polar orthorhombic (Pca21) HfO2 with N on 3.12% of the anion sites and compensating vacancies on 1.56% of the O sites, (111) film at +2% biaxial strain, Hf32O61N2 cell, uniform polarization reversal with the polar and spacer layers swapping roles by r²SCAN (remark: not checked against measurements) => relative energy of the reversed state (initial state = 0, dopants not redistributed) 23.2 meV per formula unit, spontaneous polarisation along c, taken as half the switched charge 43.3 μC/cm2
wurtzite AlN alloyed with Sb at 8.33% of the cation sites, zero pressure, single Al₄₄Sb₄N₄₈ SQS realization, uniform (no nucleation or domain walls) switching through the layered hexagonal structure by r2SCAN+rVV10 (remark: not checked against measurements; an electronic state is unsure) => relative energy of the reversed state (initial state = 0, dopants not redistributed) 3.0 meV per formula unit